compound, space group, functional, bulk modulus B [GPa]
As2 Ge1 Mg2 P2 Sn1, "C2, #5", PET-MAD-S 1.6 (machine-learned potential), 58